According to r2SCAN+U, tetragonal FeSc4Br4F (No. 134) has a net spin moment of 0.00 μ_B/atom.
At the r2SCAN+U level, orthorhombic MgVSiO4 (No. 74) shows a net spin moment of 0.00 μ_B/atom.
At the r2SCAN+rVV10 level, ScInSe3 (P21/m) shows a net spin moment of 0.00 μ_B/atom.
At the r2SCAN meta-GGA level, NiAl3Ge3 (Cmmm) shows a net spin moment of 0.00 μ_B/atom.